Calculated properties

| Compound | Space group | Method | Cell volume per atom [Å^3/atom] |
|---|---|---|---|
| cubic Ga24 In7 N32 Pb1 | P-43m, no. 215 | r²SCANh | 12.3 |